CH3C(CH2)O(ads) on Ru(0001) | rev-vdW-DF2 | shortest bond from adsorbate C to surface Ru 2.22 Å | shortest bond from adsorbate O to surface Ru 2.16 Å | longest C-H bond length within the adsorbate 1.14 Å | longest C-C bond length within the adsorbate 1.50 Å | C-O bond length within the adsorbate 1.36 Å